[rev-vdW-DF2] SiH₂Cl–Cl bond-breaking step SiH₂Cl₂* → SiH₂Cl* + Cl* on Si-terminated TaSi₂(101̄2) with 7.9 CH₃O nm⁻² preadsorbed, 1.53 nm² surface supercell (remark: this method missed its lab check on clean surfaces' barriers; the layer has a lower arrangement that the search missed; the saddle has no imaginary mode on a rigid slab; the surface itself rearranges; counts from the reactant's rearranged layer; the top may be too high, as its layer is in a higher form than the reactant's; the search may have missed a lower arrangement of the layer; may include a further rebuilding of the surface; a lower path, on which other bonds change too, may exist; the barrier may be too low, as DFT didn't follow the whole path): apparent activation energy relative to the gas-phase reactant = 0.64 eV
[r²SCAN+rVV10//rev-vdW-DF2] surface reaction Mo(N(CH₃)₂)4(a) → Mo(CH₃NCH₂)(N(CH₃)₂)3(a) + H(a) on Mo(110) with a preadsorbed CO density of 9.1 nm⁻², 1.75 nm² surface supercell (remark: the same calculation in rev-vdW-DF2 missed its lab check on clean surfaces' barriers; any barrier to entering the layer is left out): apparent activation energy relative to the gas-phase reactant = -2.69 eV
[r²SCAN+rVV10//rev-vdW-DF2] elementary step SiClI₃* → SiClI₂* + I* on the Si-terminated (210) surface of HfSi (cell with b < c < a) (remark: the same calculation in rev-vdW-DF2 missed its lab check; it probably has a faster way to split): apparent activation energy relative to the gas-phase reactant = -2.83 eV
[rev-vdW-DF2] reaction AlH3(N(CH3)3)* → AlH3* + N(CH3)3* on Al/Rh-terminated RhAl(110) precovered with 5.9 Cl per nm², 1.01 nm² surface supercell (remark: this method missed its lab check on clean surfaces' barriers; the barrier may be too high, as the path starts above the reactants' lowest state; only an estimate, as no saddle converged): apparent activation energy relative to the gas-phase reactant = -1.73 eV, ETS(covered) − ETS(clean), both relative to the gas phase = 0.54 eV
[rev-vdW-DF2] reaction Al(C₂H₅)₃* → Al(C₂H₅)₂* + C₂H₅* on Al-terminated Al₃Ti(110) precovered with 2.9 CH₃CH(CH₃)O per nm², 1.4 nm² surface supercell (remark: this method missed its lab check on clean surfaces' barriers; the layer rearranges into a lower form than its reference; any barrier to entering the layer is left out): apparent activation energy relative to the gas-phase reactant = -0.76 eV
[r²SCAN+rVV10//rev-vdW-DF2] bond scission in IrCl(CO)₃* to give IrCl(CO)₂* and CO* on Ir(111) with a pre-existing NH adlayer of density 5.8 nm⁻², 1.03 nm² surface supercell (remark: the same calculation in rev-vdW-DF2 missed its lab check on clean surfaces' barriers; the layer rearranges into a higher form than its reference, and a lower one may exist): apparent activation energy relative to the gas-phase reactant = -3.13 eV, ETS(covered) − ETS(clean), both relative to the gas phase = 0.80 eV
[r²SCAN+rVV10//rev-vdW-DF2] Al(CH₃)₃* dissociation to Al(CH₃)₂* and CH₃* on the Al-terminated RuAl(100) surface at a precoverage of 13.0 F nm⁻², 1.07 nm² surface supercell (remark: the same calculation in rev-vdW-DF2 missed its lab check on clean surfaces' barriers; the surface itself rearranges; the layer rearranges into a higher form than its reference, and a lower one may exist; any barrier to entering the layer is left out; an earlier saddle may be higher): apparent activation energy relative to the gas-phase reactant = -1.14 eV
[RPBE//rev-vdW-DF2] SiH(CH₃)₃* → Si(CH₃)₃* + H*, Ru(0001), 3.1 Me-amd nm⁻² precoverage, 1.59 nm² cell, Me-amd: N,N'-dimethylacetamidinate (remark: the barrier may be too high, as the path starts above the reactants' lowest state): apparent activation energy relative to the gas-phase reactant = 3.14 eV
[optB88-vdW//rev-vdW-DF2] SiH₄* → SiH₃* + H* step on Co/Si-terminated CoSi(100) carrying 2.6 preadsorbed acetylacetonate (acac) ligands per nm², 1.56 nm² cell, acac: acetylacetonate (remark: the same calculation in rev-vdW-DF2 missed its lab check on clean surfaces' barriers; the barrier may be too high, as the path starts above the reactants' lowest state; any barrier to entering the layer is left out; the top lies below the separated reactants or products): apparent activation energy relative to the gas-phase reactant = -0.38 eV
[r²SCAN+rVV10//rev-vdW-DF2] reaction PtCl₂(CO)₂* → PtCl(CO)₂* + Cl* on Si-terminated PtSi(011) (axes b < a < c) precovered with 15.8 Si per nm², 1.58 nm² surface supercell (remark: the same calculation in rev-vdW-DF2 missed its lab check on clean surfaces' barriers; the barrier may be too high, as the path starts above the reactants' lowest state; the saddle has no imaginary mode on a rigid slab; the search may have missed a lower arrangement of the layer; the saddle is mainly another motion than the bond's breaking): apparent activation energy relative to the gas-phase reactant = -1.04 eV
[RPBE//rev-vdW-DF2] Si₂Cl₆* → 2SiCl₃* step on Si-terminated NbSi₂(101̄2) + 3.9 Si/nm², 1.53 nm² surface supercell (remark: the search may have missed a lower arrangement of the layer; DFT didn't follow the whole path): apparent activation energy relative to the gas-phase reactant = 1.13 eV
[RPBE//rev-vdW-DF2] the reaction Co(EtCp)2* → Co(EtCp)* + (EtCp)* on Si-terminated CoSi2(111) precovered with 5.4 Cl per nm², 1.49 nm² cell (remark: the saddle has no imaginary mode on a rigid slab; any barrier to entering the layer is left out; DFT didn't follow the whole path; the saddle is mainly another motion than the bond's breaking): apparent activation energy relative to the gas-phase reactant = 2.10 eV
[rev-vdW-DF2] reaction Si3H8* → SiH3SiH2* + SiH3* on Si-terminated MnP-type RhSi(011) (axes b < a < c) precovered with 10.1 F per nm², 1.58 nm² surface supercell (remark: this method missed its lab check on clean surfaces' barriers; the layer has a lower arrangement that the search missed; the surface itself rearranges; counts from the reactant's rearranged layer; the top may be too high, as its layer is in a higher form than the reactant's; may include a further rebuilding of the surface; only an estimate, as no saddle converged): apparent activation energy relative to the gas-phase reactant = 0.36 eV
[r²SCAN+rVV10//rev-vdW-DF2] the reaction HI* → H* + I* on Rh(111) precovered with 1.9 (EtCp) per nm², 1.57 nm² cell (remark: the same calculation in rev-vdW-DF2 missed its lab check on clean surfaces' barriers; any barrier to entering the layer is left out; the saddle is mainly another motion than the bond's breaking; the slab's lower magnetic state isn't used): apparent activation energy relative to the gas-phase reactant = -0.57 eV
[r²SCAN+rVV10//rev-vdW-DF2] SiH₂CH₃–H bond-breaking step SiH₃CH₃* → SiH₂CH₃* + H* on Si-terminated Mo₃Si(110) with 7.4 CH₃ nm⁻² preadsorbed, 1.35 nm² surface supercell (remark: the same calculation in rev-vdW-DF2 missed its lab check on clean surfaces' barriers; the layer has a lower arrangement that the search missed; the layer rearranges into a higher form than its reference, and a lower one may exist; any barrier to entering the layer is left out): apparent activation energy relative to the gas-phase reactant = -0.17 eV
[r²SCAN+rVV10//rev-vdW-DF2] reaction Cu(hfac)(vtms)* → Cu(CF3C(O)CC(CF3)O)(vtms)* + H* on Al-terminated θ-CuAl2(001) precovered with 15.9 Al per nm², 1.83 nm² cell, hfac: hexafluoroacetylacetonate, vtms: vinyltrimethylsilane, SiC5H12 (remark: the same calculation in rev-vdW-DF2 missed its lab check on clean surfaces' barriers; the barrier may be far too high, as the path may not begin at the reactant's lowest pose): apparent activation energy relative to the gas-phase reactant = -0.58 eV
[rev-vdW-DF2] reaction HF* → F* + H* on Si-terminated IrSi(011) (axes b < a < c) precovered with 10.2 F per nm², 1.57 nm² surface supercell (remark: this method missed its lab check on clean surfaces' barriers; the layer has a lower arrangement that the search missed; the surface itself rearranges; counts from the reactant's rearranged layer; the search may have missed a lower arrangement of the layer; may include a further rebuilding of the surface): apparent activation energy relative to the gas-phase reactant = 0.52 eV, ETS(covered) − ETS(clean), both relative to the gas phase = 0.69 eV
[optB88-vdW//rev-vdW-DF2] reaction Al(CH3CH(CH2)CH3)3* → Al(CH3CH(CH2)CH3)2* + CH3CH(CH2)CH3* on Al/Ni-terminated NiAl(110) precovered with 1.2 iPr-dad per nm², 1.64 nm² cell, iPr-dad: 1,4-diisopropyl-1,4-diazabutadiene (remark: the same calculation in rev-vdW-DF2 missed its lab check on clean surfaces' barriers; any barrier to entering the layer is left out): apparent activation energy relative to the gas-phase reactant = -0.90 eV
[RPBE//rev-vdW-DF2] reaction Mo((CH3)3CN)2(N(CH3)2)2* → Mo((CH3)3CN)(N(CH3)2)2* + (CH3)3CN* on Mo/Si-terminated tetragonal MoSi2(110): apparent activation energy relative to the gas-phase reactant = 1.15 eV
[rev-vdW-DF2] reaction SiH2I2* → SiHI2* + H* on Si-terminated C54-TiSi2(111) precovered with 3.9 (Cp) per nm², 1.82 nm² surface supercell (remark: this method missed its lab check on clean surfaces' barriers; the layer has a lower arrangement that the search missed; the layer rearranges into a higher form than its reference, and a lower one may exist; any barrier to entering the layer is left out; only an estimate, as no saddle converged): apparent activation energy relative to the gas-phase reactant = 0.60 eV
[RPBE//rev-vdW-DF2] IrF₆* dissociation to IrF₅* and F* on the Al/Ir-terminated IrAl(110) surface at a preadsorbed CH₃ coverage of 6.8 nm⁻², 1.02 nm² surface supercell (remark: the saddle has no imaginary mode on a rigid slab; any barrier to entering the layer is left out): apparent activation energy relative to the gas-phase reactant = -1.51 eV
[rev-vdW-DF2] the reaction Ni(iPr-amd)2* → Ni(iPr-amd)* + iPr-amd* on Ni/Si-terminated NiSi(111) precovered with 1.3 N(CH3)2 per nm², 1.54 nm² cell, iPr-amd: N,N'-diisopropylacetamidinate (remark: this method missed its lab check on clean surfaces' barriers; the surface itself rearranges; the layer rearranges into a higher form than its reference, and a lower one may exist; DFT didn't follow the whole path): apparent activation energy relative to the gas-phase reactant = -2.34 eV
[rev-vdW-DF2] reaction Ni(CH2CHCH2)(Cp)* → Ni(cyclo[CCHCHCHCH])(CH2CHCH2)* + H* on Ni-terminated δ-Ni2Si(100) (axes b < a < c) precovered with 7.6 H per nm², 1.05 nm² surface supercell (remark: this method missed its lab check on clean surfaces' barriers; the layer rearranges into a higher form than its reference, and a lower one may exist; DFT didn't follow the whole path): apparent activation energy relative to the gas-phase reactant = -0.61 eV
[RPBE//rev-vdW-DF2] the reaction NiCp(NO)* → Ni(cyclo[CCHCHCHCH])(NO)* + H* on Si-terminated NiSi2(111) precovered with 7.8 Cl per nm², 1.15 nm² cell (remark: the surface itself rearranges; the layer rearranges into a higher form than its reference, and a lower one may exist; any barrier to entering the layer is left out): apparent activation energy relative to the gas-phase reactant = 3.85 eV